DFT results

With rev-vdW-DF2//r²SCAN+rVV10, we obtain for the reaction MoO2Cl2 → MoO2Cl* + Cl* at a full inhibitor layer of butylphosphonic acid (bound by BuPO3H2 → PC4H10O3* + ½ H2; 5.7 per nm²) on pristine Ru(0001) (lateral cell area: 1.57 nm²) (remark: not checked against measurements; includes a rearrangement of the surface; the inhibitors move aside, over an unknown barrier; the reference layer relaxed to a lower form) a reaction energy (from the separated reactants to the adsorbed products) of -0.29 eV.

Calculations on the reaction CH2CHCH2* + O* → CH2CCH2* + OH* on Mo(321) with optB88-vdW//rev-vdW-DF2 (remark: not checked against measurements) yield a reaction energy (each species adsorbed separately) of 0.81 eV.